Calculated properties

Compound & Symmetry & Case & Functional & Remark & net magnetic moment μ [μB/atom] \\
\hline
Co3Cu & R-3m & (11-20) surface, 4.9 Å film & HISS & doubtful: the cells may be in different spin or electronic states, so their differences needn't come from the stated change & 1.5 \\
Fe2O3 & R-3c, no. 167 & (10-11) slab, d_slab = 7.8 Å & WC & - & 0.8 \\
Fe2MnGe & F-43m, no. 216 & (110) slab, d_slab = 6.0 Å & r²SCAN & - & 2.3 \\
CoNi3 & R-3m & (10-10) surface, 4.2 Å film & PBEsol & - & 1.0 \\